Calculated properties

| Formula | Symmetry | System | Theory | Theoretical electronic band gap [eV] | measured |
|---|---|---|---|---|---|
| ordered Zr₀.₅Ti₀.₅B₂ | Immm | - | DFT (r2SCAN) | 0.00 | - |
| Fr2YInI6 | Fm-3m | - | DD-RSH-CAM | 3.96 | - |
| germanium (Ge) | P6̄2m | - | LAK | 0.00 | - |
| Y₃Hg₂Ga | P4/mmm | - | hybrid DFT (HSE06) | 0.00 | - |
| LaNiO₃ | Imma | [010]–[001] shear strain: +0.75% | HSE12s | 0.00 | unstrained LaNiO3 (phase not stated): band gap 0 eV (metallic, no gap) |
| BaSrSn2N4 | I-4 | - | DD-r²SCANH+SOC | 2.68 | - |
| ordered Ta₀.₅Nb₀.₅N | P6̄2m | - | rMS-RPBEl | 0.00 | - |
| Zn₃STe₂ | P3̄m1 | - | hybrid DFT (HSE06) | 0.00 | - |
| Ga₂Al₂PSb₃ | Pmm2 | - | hybrid DFT (HSE06) | 0.82 | - |
| cadmium aluminate (CdAl₂O₄) | P4̄2m | - | HSEsol | 4.01 | - |
| Pd2CdZn6 | P-62m | - | HSEsol+SOC | 0.00 | - |
| ordered GaP₀.₅Sb₀.₅ | P3m1 | ε_[11̄00] = -1%, uniaxial | r²SCAN+SOC | 0.00 | - |